We ran rev-vdW-DF2 on CHOH on Rh(111) with 6.0 preadsorbed CO per nm² (1.01 nm² of surface per periodic cell) and found that its adsorbate net charge from Bader charge analysis is -0.03 e, its ΔΦ (after minus before adsorption) is -0.47 eV and its top harmonic vibrational frequency of the adsorbed species is 3464 1/cm. When the aqueous equilibrium [Co(C3H2O4)(H2O)4] ⇌ [Co(C3H2O4)(OH)(H2O)3]⁻ + H⁺ (ligand, in any protonation state: malonate) is calculated with PBE0-D3(BJ)/SMD//B3LYP-D4 with no outer waters and a literature proton hydration energy (remark: the same calculation in ωB97M-V/SMD missed its lab check; the method's mean absolute error on like measurements is 4.1 log units), the pKa value at 25 °C is 13.9. When the gas-phase dissociation Zr(NMe2)2(OH) → Zr(NMe2)2 + OH is calculated with PBE0-D3(BJ)//ωB97X-D3(BJ) (remark: not checked against measurements; a ground state's spin is unsure), the BDE at 0 K is 5.50 eV. We ran HSE06 ΔSCF on r2SCAN+rVV10 geometries on an F atom (in F5Mo; bonded to Mo, and to 2 Hf of the surface) of the adsorbed product of the step MoF6 → MoF5* + F* on bare monoclinic HfO2(-111) (coverage 0.76 per nm²) (remark: its lab check passed, but had no case like this; the product may have lower forms) and found that its F 1s core-level binding energy (CLBE, from the surface's pre-adsorption vacuum level, aligned to one measured peak) is 690.15 eV. When N trapped at a vacancy of Ni in NiSi (space group Pnma) (N next to 3 Si and 1 Ni, including the vacancy's formation, N taken from N2 gas, removed Ni referred to the pure element) is calculated with PBEsol on rescaled r2SCAN geometries (remark: not checked against measurements), the dissolution energy neglecting zero-point vibrations is 2.01 eV and the energy of solution corrected for zero-point vibrations using r2SCAN frequencies is 2.04 eV. We ran r2SCAN+rVV10 on the reaction HfCp(NMe2)3 → C11H22HfN3* + H* (by C-H scission; HfCp(NMe2)3 = (cyclopentadienyl)tris(dimethylamido)hafnium) at a full inhibitor layer of C6H6 (bound by C6H6 → C6H6*; 2.5 per nm²) on clean Ru(0001) (cell footprint 1.57 nm²) (remark: the inhibitors move aside, over an unknown barrier) and found that its reacting C-H distance at the transition state is 1.63 Å, its reacting H-Ru distance at the transition state is 1.74 Å and its reacting C-Ru distance at the transition state is 2.57 Å. When one Kr atom in H-containing amorphous SiOCN (11 at.% H, simulated as Si40O40N18C10H14) (at the limiting constriction of one cell, ringed by 11 Si, 2 C, 2 N and 7 O atoms, centre 2.29 Å from the nearest atom of the unperturbed matrix, nearest contact Kr–H at 2.47 Å) is calculated with rev-vdW-DF2 on r2SCAN+rVV10 geometries (remark: not checked against measurements; the glass is a bond-switching model), the Ea for permeation (highest transition state on the easiest route through the glass vs. the free gas) is 0.71 eV and the percolation barrier for diffusion through the glass, measured from the deepest site is 1.02 eV. When an O atom (bonded to 3 In; 3.21 Å from the defect) at an O vacancy holding one H (charge +1; as H on metal; the missing O was bonded to 4 In; nearest metals In at 1.9 Å, In at 2.2 Å, In at 2.3 Å, In at 2.5 Å and In at 3.7 Å) in amorphous In2O3 (a-In2O3) is calculated with HSE06 on r2SCAN geometries (remark: such values missed their lab check; a learned potential made the glass), the electric quadrupole coupling constant C_Q of the O-17 nucleus is 4.66 MHz. When an F atom (bonded to Si of the surface; one of 3 alike) of reacted SF6 (split into F3S (on Si) and 3 × F (on Si)) on bare Si(100) in the p(2×2) buckled-dimer reconstruction (areal coverage of 0.85 per square nanometer) is calculated with r2SCAN on r2SCAN+rVV10 geometries (remark: other products may be lower), the net Bader charge of the fluorine atom in the ground state is -0.85 e, the atoms-in-molecules (AIM) charge on F with the core vacancy present and its charge counted is -0.05 e and the increase in the adsorbate's Bader electron population with the core hole (an overestimate of the charge transfer) is 0.15. When the gas-phase ion-pair formation e⁻ + IrMeF2 → IrF2⁻ + CH3⁺ + e⁻ is calculated with PBE0-D3(BJ)//ωB97X-D3(BJ) (remark: not checked against measurements), the thermodynamic threshold energy at 0 K is 9.95 eV. We ran r2SCAN on r2SCAN+rVV10 geometries on an N atom (bonded to 2 C and Ti, and to Al of the surface; one of 2 alike) of intact adsorbed Ti(NMe2)4 on pristine NiAl (110) facet (areal coverage of 1.08 per square nanometer) and found that its net Bader charge of the nitrogen atom in the ground state is -1.44 e, its atoms-in-molecules (AIM) charge on N with the core vacancy present and its charge counted is -1.30 e and its increase in the adsorbate's Bader electron population with the core hole (an overestimate of the charge transfer) is 0.54. We ran ωB97M-V//ωB97X-D3(BJ) on gas-phase elimination of an atomic fluorine anion from FeF2(CO)⁻ to leave FeF(CO) (remark: not checked against measurements; spin-contaminated) and found that its dissociation energy (T = 0 K) is 3.16 eV. When a substitutional N impurity at the O site (NO) in rutile O2Sn (charge +3, spin 1, about C1 symmetry, nucleus: Sn with 6 O at 1.98 to 2.31 Å, 2.99 Å from the atom with the most spin) is calculated with HSE06 (remark: this charge is never the stable one; the isotropic part lacks core polarization), the ¹¹⁹Sn isotropic hyperfine parameter is -67.3 MHz and the anisotropic part (A∥ − a)/2 of the ¹¹⁹Sn hyperfine interaction is -8.85 MHz. When the first transition state in the aqueous cleavage of the Si-Si bond of SiH(OH)-Si on an edge of a ten-atom cage cut from silicon and capped with H, as on a (100) face (a cluster model of silicon) by OH⁻ (3 further explicit waters, etchant at 1 mol/L, associative path; at this point: Si-O forms and H transfer) is calculated with B3LYP-D4/C-PCM, the Si–Si(leaving group) distance is 2.343 Å, the magnitude of the imaginary vibrational frequency is 93 1/cm, the interatomic distance r(Si-O) for the developing bond is 2.573 Å and the angle of the bond being formed to the leaving-group bond is 84 °. We ran PBEsol on an anatase-based superlattice with TiO2 and SiO2 layers parallel to the (001) plane (1 and 1 cation planes in turn, stress-free, space group I-4m2, the ideal anatase cell's axes a ≤ b, single domain at 0 K and fixed strain) (remark: the same calculation in r2SCAN+rVV10 missed its lab check) and found that its dielectric constant perpendicular to the layers from a finite difference between ±1 MV/cm is 11.9, its induced polarization P_ind (1 MV/cm, E ⊥ layers) is 0.97 μC/cm² and its energy storage density (ESD) for a cross-plane field of 1 MV/cm is 0.48 J/cm³. We ran DD-PBE0 on HSE06 geometries on a substitutional Sn impurity at the Si site complexed with a substitutional F impurity at the O site (SnSi–FO) in alpha-quartz O2Si (space group P3_221) (charge 0, spin 1/2, about C1 symmetry, nucleus: O with 1 Si at 1.61 Å and 1 Sn at 1.96 Å, 1.96 Å from the atom with the most spin) and found that its isotropic ¹⁷O hyperfine constant A_iso is -53.3 MHz, its anisotropic ¹⁷O hyperfine coupling constant b (A∥ = a + 2b) is -19.3 MHz, its ¹⁷O NQCC is -4.53 MHz and its net unpaired spin inside the atomic Voronoi polyhedron is 0.108 electrons. When wurtzite AlN with 25% Er on the cation sublattice (fully relaxed, single Al36Er12N48 SQS) is calculated with HSE06 (remark: this method missed its lab check; 4f levels left out), the calculated energy gap (counting any defect levels) is 4.25 eV. When layer of H adatoms on the (321) surface of Mo (1.11 nm² of surface per periodic cell) is calculated with r2SCAN+rVV10//rev-vdW-DF2, the E_f per adsorbate at 0.9 nm⁻² (average, referenced to H2(g)) is -0.90 eV, the E_f per adsorbate at 2.7 nm⁻² (average, referenced to H2(g)) is -0.87 eV, the E_f per adsorbate at 5.4 nm⁻² (average, referenced to H2(g)) is -0.86 eV, the E_f per adsorbate at 8.1 nm⁻² (average, referenced to H2(g)) is -0.86 eV, the E_f per adsorbate at 10.8 nm⁻² (average, referenced to H2(g)) is -0.84 eV and the E_f per adsorbate at 13.5 nm⁻² (average, referenced to H2(g)) is -0.78 eV. When the gas-phase dissociative ionization e⁻ + tBuF → tBu⁺ + F + 2 e⁻ (parent molecule: tert-butyl fluoride) is calculated with r2SCAN-D4//ωB97X-D3(BJ), the thermodynamic threshold energy at 0 K is 11.53 eV. When a single N-for-O substitution in an amorphous oxide with cation composition In:Ga:Zn = 1:2:1 (O site, host d(O–Zn) = 1.93, 1.94, 2.01 Å and d(O–Ga) = 2.02 Å, EF = E_CBM, μ = ½E(N2) and ½E(O2)) is calculated with HSE06 (remark: a learned potential made the glass; not checked against measurements, and a related check on crystals missed; one site in one model), the E_form, charge state +1 is 5.93 eV and the E_form, charge state -1 is 4.15 eV. We ran LAK on r2SCAN geometries on a Zn atom (bonded to 3 O at 1.83 to 2.01 Å) in amorphous In-Ga-Zn-O (In:Ga:Zn = 1:3:6) (pristine, quenched model 1) (remark: such values missed their lab check; a learned potential made the glass) and found that its ⁶⁷Zn C_Q is 56.5 MHz. We ran DD-r2SCAN on the Co interstitial (Co_i) in alpha-Al2O3 (space group R-3c) (lowest-energy structure taken separately for each charge) (remark: not checked against measurements) and found that its V_rel (q = +3, EF = VBM) is 12.1 Å3, its relaxation volume (charge state +3, electron reservoir at the CBM) is 36.2 Å3, its sensitivity of the defect formation energy to biaxial tensile strain in the (001) plane, charge state +3, electron chemical potential at the VBM is 112 meV/% and its formation energy strain slope, uniaxial tension ∥ [100], q = +3, EF − E_VBM = 0 is 39 meV/%. We ran r2SCAN on HSE06 geometries on the O self-interstitial complexed with a Ga antisite on the Zn site (O_i–Ga_Zn) in GaInO4Zn (space group P2/m) (Ga and Zn ordered in rows, charge 0, spin 1/2, about C1 symmetry, nucleus: O with 2 Ga at 1.81 to 1.88 Å, part of the defect and with the most spin) (remark: this charge is never the stable one; in a test radical the isotropic part was over 25% off the all-electron value) and found that its isotropic ¹⁷O hyperfine constant A_iso is -86.6 MHz and its anisotropic ¹⁷O hyperfine coupling constant b (A∥ = a + 2b) is -87.3 MHz. We ran PBE0-D3(BJ) on the gas-phase reaction Ir(acac)(C4H6) → Ir(acac) + butadiene (C4H6: butadiene, acac: acetylacetonato) (remark: not checked against measurements) and found that its bond dissociation energy at 298 K (as an enthalpy) is 410.5 kJ/mol and its reaction entropy at 298 K and 1 bar is 195 J/(mol K). When the removal of one surface atom as NH3(g) on AlN(10-10), with one OH on each top Al and one H on each top N, after adsorbing 2.2 HF per nm² (simulation cell with a 0.93 nm² cross-section parallel to the surface) is calculated with HSE06//r2SCAN+rVV10 (remark: not checked against measurements; a rebuilt layer, which a real surface needn't reach; an upper bound; the starting surface has a lower form), the removal energy at the easiest site found, with any ligands taken from the surface is 0.08 eV. When (CH3)2NNH2* dissociation to CH3N(CH2)NH2* and H* on the Mo/N termination of β-Mo2N(001) is calculated with rev-vdW-DF2 (remark: this method missed its lab check), the forward barrier Ea,fwd, referenced to the adsorbed reactant is 0.63 eV and the apparent activation energy relative to the gas-phase reactant is -1.22 eV. We ran LDA on an H-type MoS2/WS2 heterobilayer with AbA/CbC stacking (bottom/top) (site order bottom to top, uppercase = anion, coherently strained layers, symmetric double-gate doping, Tel = 300 K, fixed ions) (remark: not checked against measurements) and found that its carrier fraction in layer 1 (counted from the bottom) at 3×10¹³ cm⁻² hole doping is 0.46, its carrier fraction in layer 2 (counted from the bottom) at 3×10¹³ cm⁻² hole doping is 0.54, its carrier fraction in layer 1 (counted from the bottom) at 1×10¹³ cm⁻² hole doping is 0.45, its carrier fraction in layer 2 (counted from the bottom) at 1×10¹³ cm⁻² hole doping is 0.55, its carrier fraction in layer 1 (counted from the bottom) at 0.3×10¹³ cm⁻² hole doping is 0.45 and its carrier fraction in layer 2 (counted from the bottom) at 0.3×10¹³ cm⁻² hole doping is 0.55. When an unsupported (110) film with a thickness of 0.63 nm, made of AlRu (space group Pm-3m) (3 atomic layers thick, top surface covered by an ordered hydrogen overlayer at 7.9 atoms nm⁻², T = 300 K, current ∥ [1-10]) is calculated with r2SCAN (remark: not checked against measurements; magnetic here, unlike the bulk, perhaps spuriously; functionals differ widely on its moments), the Sharvin conductance per unit width with EF shifted by -0.2 eV is 6.41 G₀/nm, the Sharvin conductance per unit width with EF shifted by -0.1 eV is 5.84 G₀/nm, the Sharvin conductance per unit width with EF shifted by +0.1 eV is 5.55 G₀/nm and the Sharvin conductance per unit width with EF shifted by +0.2 eV is 5.76 G₀/nm. We ran HSE06 on O_Te in free-standing monolayer 2H-WTe2 (remark: the defect holds the carrier little better than the perfect sheet does; such values missed their lab check) and found that its E(0/-) - E_VBM is 1.64 eV, its E_CBM - E(0/-) is -0.12 eV and its (0/-1) transition level referenced to vacuum is -3.35 eV. When Fe on Zn's site in zinc-blende ZnSe (space group F-43m) is calculated with DD-RSH-CAM (remark: this method missed its lab check on levels), the zero-phonon line (ZPL) for electron capture at q = +1 is 2.48 eV, the reorganisation energy λ for electron capture by a centre of charge +1 is 0.30 eV, the mean phonon energy ħω for electron capture at q = +1 is 27 meV, the lower limit on the Huang–Rhys factor for electron capture by a center of charge +1 is 11.4, the classical barrier height Eb for radiationless electron capture at defect charge +1 is 3.91 eV and the Eem (radiative e⁻ capture, initial charge +1) is 2.18 eV. When an O atom (neighbours Ga at 1.84 Å (which has 5 O), In at 2.08 Å (6 O), In at 2.14 Å (6 O)) in amorphous In-Ga-Zn-O (In:Ga:Zn = 3:1:1) (quenched sample no. 1, free of defects, convolved with a 1 eV broadening function, energies calibrated on the observed peak of ZnO) is calculated with r2SCAN with a full core hole (remark: such values missed their lab check; a learned potential made the glass), the photon energy at which the O K-edge absorption cross section first reaches 0.25 Mb is 531.98 eV, the O K-edge XAS centroid (528–548 eV) is 538.42 eV, the E_peak (O K-edge XAS, peak 1 of 2) is 534.5 eV and the O K-edge absorption peak energy (2nd of 2 peaks) is 537.5 eV. We ran PBE0-D3(BJ)/SMD//B3LYP-D4 with no outer waters on the aqueous conversion of [Ga(C6H5O7)(H2O)3] (octahedral, singlet, ligand bound by 1 alcohol O and 2 carboxyl O, protonated at carboxyl O) to [Ga(C6H6O7)(OH)(H2O)] (trigonal bipyramidal, singlet, ligand bound by 1 alcohol OH and 2 carboxyl O, protonated at carboxyl O and coordinated alcohol O) (balanced by liquid water; ligand, in any protonation state: citrate) (remark: not checked against measurements) and found that its standard Gibbs free energy change at 25 °C is 18.4 kJ/mol.